At the DFT (r2SCAN) level, Nb12Ga3Sn in Pmmm shows a states at the Fermi level per eV per atom of its element (Nb 4d) of 1.50, a states at the Fermi level per eV per atom of its element (Ga 4s) of 0.044, a states at the Fermi level per eV per atom of its element (Ga 4p) of 0.42, a states at the Fermi level per eV per atom of its element (Sn 5s) of 0.028 and a states at the Fermi level per eV per atom of its element (Sn 5p) of 0.41.